Simulation summary

Within r2SCAN ΔSCF on r2SCAN+rVV10 geometries, a surface Ga atom (bonded to 3 N, and to Cl of the adsorbate; 0.2 Å below the adsorbate-free surface's top heavy atom; one of 2 alike) beside reacted SiHCl3 (split into Cl2HSi (on Ga and N) and Cl (on Ga)) on clean GaN(10$\bar{1}$0) slab (at a coverage of 1.01/nm²) (remark: its lab check passed, but had no case like this; other products may be lower) is found to have an E$_{B}$(Ga 2p3/2) − E$_{B}$(substrate Ga 2p3/2) of 0.46 eV, an initial-state contribution to the Ga 2p3/2 core-level shift relative to the substrate peak of 0.37 eV and a relaxation contribution to the Ga 2p3/2 chemical shift with respect to the substrate peak of 0.09 eV.
Within PBEsol ΔSCF on r2SCAN+rVV10 geometries, a surface Al atom (bonded to 5 O, and to O of the adsorbate; 1.7 Å below the adsorbate-free surface's top heavy atom) beside intact adsorbed MeOH on hydroxylated α-Al$_{2}$O$_{3}$(1$\bar{1}$02) (4.1 terminal OH/nm², 4.1 bridging OH/nm²) (at a coverage of 0.82/nm²) is found to have an E$_{B}$(Al 2p3/2) − E$_{B}$(substrate Al 2p3/2) of 0.24 eV.
A Pt$_{Al}$ center in zinc-blende aluminum phosphide [F$\bar{4}$3m, cubic] was studied in r2SCAN with HSE06 band edges (remark: spin-orbit coupling matters here, and is left out; less sure for a partly filled d or f shell; a charge may not be stable), where its transition level ε(2+/+) measured from the VBM equals 0.20 eV, its transition level ε(2+/+) measured down from the CBM equals 2.08 eV, its transition level ε(-/2-) measured from the VBM equals 2.21 eV and its transition level ε(-/2-) measured down from the CBM equals 0.07 eV.
the gas-phase protolysis Ti(CH3O)2I2 + CH3OH → Ti(CH3O)3I + HI was studied in ωB97X-D3(BJ), where its r(Ti–I) of the reacting bond in the first reactant equals 2.56 Å, its Mayer bond order of the reacting Ti-I bond in the first reactant equals 1.08, its Hirshfeld charge of Ti in the first reactant equals 0.43 e, its length of the reacting H–O bond in the second reactant equals 0.96 Å and its Mayer bond order (MBO) of the reactive H–O bond in the second reactant equals 0.98.
Within r²SCAN, Y$_{Hf}$–La$_{Zr}$ in ordered Hf$_{0.5}$Zr$_{0.5}$O$_{2}$ [Pc, monoclinic] (polar o-phase, (001) planes stacked Hf/Zr/Hf/Zr, q = 0) (remark: such values missed their lab check, which had only other elements) is found to have an initial-state Zr 3d BE shift vs. pristine bulk (one atom, 3.0 Å from defect center) of 0.00 eV.
An ordered monolayer of the phosphonic acid C12H27O3P (R-PO(OH)2 → RPO3H* + ½ H2, R = dodecyl) on bare Al(111) substrate (grafting density 4.84 molecules/nm², 1 per simulation cell) was studied in rev-vdW-DF2, where its number of gauche defects in the tails equals 0 per cell, its average number of bonds between adsorbate and surface, N$_{b}$ equals 2 per molecule and its average adsorbate–substrate bond length d(O–Al) equals 1.96 Å.
V$_{O}$–Nb$_{Hf}$ in baddeleyite-type hafnium oxide (charge +2, spin 1/2, on the O site with 3 Hf at a mean 2.08 Å, about C1 symmetry, nucleus: Hf with 7 O at 2.04 to 2.30 Å, 3.48 Å from the atom with the most spin) was studied in PBEsol on HSE06 geometries, where its Voronoi atomic spin population ρ equals 0.006 electrons.
Within r2SCAN+rVV10, the 4H-SiC(000$\bar{1}$) slab whose top C atoms each carry one H, after adsorbing 1.0 HF per nm² (0.98 nm^2 surface supercell) (remark: a rebuilt layer, which a real surface needn't reach; on the hexagonally stacked one of this polytype's two terraces; this method missed its lab check on level shifts) is found to have a modification-induced vacuum level shift, measured against the potential deep inside the slab of 0.52 eV.
Ni$_{3}$Sn$_{4}$ [C2/m, monoclinic] ((010) surface orientation, [001] transport direction, no grain boundaries, purely diffuse surface scattering) was studied in r2SCAN + a Boltzmann size-effect model (remark: not checked against measurements; its bulk resistivity comes from a calculation that missed its lab check), where its ρ(295 K) of a square wire, w = h = 5 nm equals 33.8 micro-ohm cm, its ρ(295 K) of a square wire, w = h = 10 nm equals 24.4 micro-ohm cm and its ρ(295 K) of a square wire, w = h = 20 nm equals 19.4 micro-ohm cm.
The Na–vacancy pair moving on the Be sublattice in wurtzite beryllium oxide (path: the lowest for long-range travel within one plane, charge -3) was studied in PBEsol (remark: the pair may not be bound; not checked against measurements), where its lowest principal component of the activation elastic dipole tensor, transition state minus the orientation average of the ground state (positive if the crystal expands) equals -4.0 eV, its intermediate principal component of the activation elastic dipole, saddle point minus orientation-averaged ground state (positive if it expands the crystal) equals 3.1 eV and its max. principal value of the migration dipole tensor, transition state minus orientational average of the ground state (> 0 for expansion) equals 8.9 eV.
The band of the umbrella of CH3 bonded to C (mixed with the wag of CH2 bonded to C and N; 2 modes per cell) at the reacting site before the step (O)2Hf(NEtMe)2* + H2O → (O)2Hf(NEtMe)(OH)* + HNEtMe (earlier: Hf(NEtMe)4 binds at O-H and loses NEtMe as HNEtMe, then the grafted group loses NEtMe as HNEtMe to another O-H) on amorphous SiO2 with 4.1 OH per nm² (1.5 nm² cell) was studied in rev-vdW-DF2 (remark: such values missed their lab check in r2SCAN+rVV10; one small patch, and a learned potential made the glass), where its intensity-weighted centroid of the harmonic frequencies equals 1354 cm^-1.
A Ga atom (bonded to 4 O; 3.30 Å from the defect) at an O vacancy holding one H (charge -1; as H on metal; the missing O was bonded to 2 In and 2 Zn; nearest metals In at 1.7 Å, In at 2.1 Å, Zn at 2.3 Å, Zn at 2.3 Å and In at 3.2 Å) in amorphous oxide with a metal composition of In:Ga:Zn = 4:2:3 was studied in LAK on r2SCAN geometries (remark: such values missed their lab check; a learned potential made the glass; metals trap two of the electrons, and in HSE06 such forms are almost never as stable as charge +1), where its C_Q (e²qQ/h) of ⁷¹Ga equals 19.0 MHz.
Within DD-PBE0 on HSE06 geometries, H$_{i}$–Al$_{Zr}$ in monoclinic zirconia (charge +1, spin 1/2, about C1 symmetry, nucleus: O with 3 Zr at 2.14 to 2.23 Å, with the most spin) (remark: a lower, rearranged state exists) is found to have a Fermi contact hyperfine coupling a$_{iso}$ of ¹⁷O of -47.0 MHz, an anisotropic ¹⁷O hyperfine coupling constant b (A∥ = a + 2b) of -115 MHz, an electric quadrupole interaction constant eQV_zz/h of O-17 of -12.2 MHz and a Voronoi atomic spin population ρ of 0.743 electrons.
Within rev-vdW-DF2, the decomposition of surface-bound Rh(CH$_{2}$CHCH$_{2}$)(CO)$_{2}$ to surface-bound Rh(CH$_{2}$CHCH)(CO)$_{2}$ and H on Rh(211) with 1.9 coadsorbed CH$_{2}$CHCH$_{2}$ per nm² (cell cross-section 1.07 nm^2) (remark: this method missed its lab check on clean surfaces' barriers) is found to have an apparent activation energy relative to the gas-phase reactant of -3.24 eV and a change in apparent activation energy relative to the clean surface, both measured from the gas phase of 0.68 eV.
An ordered monolayer of the sulfonic acid C18H38O3S (R-SO3H → RSO3* + ½ H2, R = octadecyl) on bare Ta(110) substrate (grafting density 4.35 molecules/nm², 1 per simulation cell) was studied in BEEF-vdW on rev-vdW-DF2 geometries (remark: this kind of calculation missed its lab check; such changes were mostly too negative; its size may be too small, as electrons can leak through the layer), where its work function difference (coated minus uncoated) equals -3.25 eV.
Within ωB97M-V/SMD//B3LYP-D4, the first transition state in the aqueous cleavage of the Si-F bond of Si(OH)3-F by OH⁻ (4 further explicit waters, etchant at 1 mol/L, associative path; at this point: Si-O forms and 2 H transfers) is found to have a Si–F(leaving group) Wiberg bond index of 0.52, a partial charge on the central Si from IAO population analysis of 1.92 e, a leaving F atom charge (IAO) of -0.65 e and a forming-bond Si–O Wiberg index of 0.30.
Within r2SCAN+rVV10 on rescaled r2SCAN geometries, the V_Nb–F complex in NbC (niobium carbide) [Fm$\bar{3}$m, cubic] (F at Nb vacancy, 5 Nb and 7 C neighbours, host C displaced off lattice sites, vacancy formation included, F from HF releasing H$_{2}$, elemental Nb reference) (remark: not checked against measurements; the defect's cell may have distorted, which slightly raises its energy) is found to have an energy of solution ΔE$_{sol}$ (ZPE not included) of 5.18 eV and an energy of solution corrected for zero-point vibrations using r2SCAN frequencies of 5.11 eV.
Within rev-vdW-DF2, atomic H adsorbed on Co/Si-terminated CoSi(100) precovered with 3.4 CO per nm² (cell cross-section 1.17 nm^2) is found to have a shortest interfacial H–Co bond, adsorbate H to surface Co of 1.68 Å and a shortest interfacial H–Si bond, adsorbate H to surface Si of 1.69 Å.
InAs (F-43m) at a substitutional Sb doping level of 2.8×10²⁰ cm⁻³ (As-site dopant fraction x = 1.56%) (neutral dopants in a periodic supercell, undoped r2SCAN+rVV10 lattice parameters) was studied in r²SCAN (remark: not checked against measurements), where its mean normal strain (ε$_{xx}$ + ε$_{yy}$ + ε$_{zz}$)/3 on freeing the cell equals 0.113 %, its doping-induced linear strain coefficient β (ε = βN) equals 4.08 Å3 and its theoretical change in E$_{g}$ due only to the lattice strain from the dopants equals -0.019 eV.
the reaction MoCp2* + H* → Mo(Cp)* + CpH* on Mo/N-terminated β-Mo2N(001) was studied in rev-vdW-DF2 (remark: this method puts whole depositions too far uphill; an adsorbate's ring lies on the surface, and has nearly left its metal), where its energy of reaction with all species adsorbed separately equals -0.05 eV.
Within r²SCAN, ZnO (zinc oxide) [P6$_{3}$mc, hexagonal] (WZ structure, constant hydrostatic P = 4 GPa, (0001)[1$\bar{1}$00] shear loading, other σ$_{ij}$ relaxed, stress and strain referenced to the unsheared crystal at P) is found to have a ΔV/V$_{0}$ at shear strain γ = 1.4% of 0.0 %, a ΔV/V$_{0}$ at shear strain γ = 3.5% of -0.1 %, a ΔV/V$_{0}$ at shear strain γ = 7% of -0.3 %, a ΔV/V$_{0}$ at shear strain γ = 10.5% of -0.6 %, a ΔV/V$_{0}$ at shear strain γ = 14% of -1.0 % and a ΔV/V$_{0}$ at shear strain γ = 17.5% of -1.6 %.
The V_Ru–Ar complex in Ru$_{2}$Al$_{3}$ [I4/mmm, tetragonal] (9 Al and 5 Ru around the argon atom) was studied in r²SCAN, where its energy quantum of the softest of the three localised argon vibrations with the host held fixed equals 16 meV, its ħω_2 of Ar in the frozen host (ω$_{1}$ ≤ ω$_{2}$ ≤ ω$_{3}$) equals 24 meV and its vibrational quantum hν of Ar in a rigid host (stiffest of three modes) equals 24 meV.
substitutionally Ce-doped MgZnO$_{2}$ (Pmc21, 6.25% of Zn sites, 1.3×10²¹ cm⁻³) (chemically ordered alloy, periodic neutral impurities, r2SCAN lattice of the undoped host, spin-orbit coupling neglected) was studied in TASK on r2SCAN geometries (remark: not checked against measurements), where its mean energy of the second-lowest majority-spin Ce f level in the conduction band (above the valence band edge) equals 4.81 eV, its bottom of the second-lowest majority-spin Ce f level in the conduction band (above the valence band edge) equals 4.62 eV, its top of the second-lowest majority-spin Ce f level in the conduction band (above the valence band edge) equals 4.84 eV, its filling of the second-lowest majority-spin Ce f level in the conduction band equals 3.0 % and its share on Ce of the second-lowest majority-spin Ce f level in the conduction band equals 76 %.
an O vacancy with added 2 H near the interface of amorphous Al2O3 on amorphous SiO2 (2.6 Å into the amorphous Al2O3 from interface 1) was studied in r²SCAN (remark: one site in one model; the passivant doesn't stay bonded at the defect; includes a wider rearrangement of the stack; the same calculation in HSE06 missed its lab check), where its ε(+2/0) − E$_{VBM}$, a-Al$_{2}$O$_{3}$ equals 2.34 eV.